Crystal, Theory, Remark, Result
"Mo(HCl)(NH2)Cl2_ads → Mo(NH2)Cl2_ads + HCl_ads on Mo2N(001) (β phase, Mo/N surface termination)", harmonic transition-state theory on optB88-vdW//rev-vdW-DF2, "the same calculation in rev-vdW-DF2 missed its lab check on barriers; the barrier may be far too high, as the path may not begin at the reactant's lowest pose; further bonds break past the saddle", "log10 of the forward rate constant in s⁻¹ (200 °C) 6.6; log10 of the forward rate constant in s⁻¹ (300 °C) 7.6; log10 of the forward rate constant in s⁻¹ (400 °C) 8.4; log10 of the backward rate constant in s⁻¹ (300 °C, per site at unit coverages) 7.6"
cyclo[C(CH2CH3)(SiI3)CHCHCHCH]* → cyclo[C(CH2CH3)(SiI2)CHCHCHCH]* + I* on Ni-terminated δ-Ni2Si(100) (axes b < a < c), harmonic transition-state theory on rev-vdW-DF2, this method missed its lab check on barriers, "log10 of the forward rate constant in s⁻¹ (200 °C) 8.9; log10 of the forward rate constant in s⁻¹ (300 °C) 9.5; log10 of the forward rate constant in s⁻¹ (400 °C) 9.9; log10 of the backward rate constant in s⁻¹ (300 °C, per site at unit coverages) -13.7; log10 of the reaction probability per collision from the gas (300 °C) 0.0"
Si2H6* + F* → SiH3SiH2* + HF* on Mo(111), harmonic transition-state theory on optB88-vdW//rev-vdW-DF2, "the same calculation in rev-vdW-DF2 missed its lab check on barriers; the path may rise further; only an estimate, as no saddle converged; further bonds break past the saddle", "log10 of the forward rate constant in s⁻¹ (200 °C, per site at unit coverages) 10.9; log10 of the forward rate constant in s⁻¹ (300 °C, per site at unit coverages) 11.1; log10 of the forward rate constant in s⁻¹ (400 °C, per site at unit coverages) 11.2; log10 of the backward rate constant in s⁻¹ (300 °C, per site at unit coverages) 12.3"
reaction Mo(N(CH3)2)2* → Mo(CH3NCH2)(N(CH3)2)* + H* on Si-terminated Mo3Si(110), harmonic transition-state theory on optB88-vdW//rev-vdW-DF2, "the same calculation in rev-vdW-DF2 missed its lab check on barriers; the barrier may be too low, as DFT didn't follow the whole path", "log10 of the forward rate constant in s⁻¹ (200 °C) 3.5; log10 of the forward rate constant in s⁻¹ (300 °C) 5.3; log10 of the forward rate constant in s⁻¹ (400 °C) 6.5; log10 of the backward rate constant in s⁻¹ (300 °C, per site at unit coverages) 7.0"
the reaction AlCl3F* → AlCl3* + F* on Al-terminated Al3Ti(110), harmonic transition-state theory on rev-vdW-DF2, this method missed its lab check on barriers, "log10 of the forward rate constant in s⁻¹ (200 °C) 10.3; log10 of the forward rate constant in s⁻¹ (300 °C) 10.8; log10 of the forward rate constant in s⁻¹ (400 °C) 11.1; log10 of the backward rate constant in s⁻¹ (300 °C, per site at unit coverages) 9.9"
CH3C(C)CCH2* → CH3CC* + CH2C* on Ru(0001), harmonic transition-state theory on RPBE//rev-vdW-DF2, -, "log10 of the forward rate constant in s⁻¹ (200 °C) 4.2; log10 of the forward rate constant in s⁻¹ (300 °C) 5.8; log10 of the forward rate constant in s⁻¹ (400 °C) 7.0; log10 of the backward rate constant in s⁻¹ (300 °C, per site at unit coverages) 2.7"
reaction C6H6* → CHCHCHCHCHCH* on Co(0001), harmonic transition-state theory on RPBE//rev-vdW-DF2, "the reactant is unbound in this method, so this means little", log10 of the forward rate constant in s⁻¹ (200 °C) 2.1; log10 of the forward rate constant in s⁻¹ (300 °C) 3.9; log10 of the forward rate constant in s⁻¹ (400 °C) 5.1
"loss of one H atom from adsorbed CH2C(CH2)NH to the surface, forming CH2C(CH2)N* and H*, on Al-terminated CuAl2(001) (θ phase)", harmonic transition-state theory on RPBE//rev-vdW-DF2, the surface itself rearranges, "log10 of the forward rate constant in s⁻¹ (200 °C) -1.2; log10 of the forward rate constant in s⁻¹ (300 °C) 1.3; log10 of the forward rate constant in s⁻¹ (400 °C) 3.1; log10 of the backward rate constant in s⁻¹ (300 °C, per site at unit coverages) 0.2"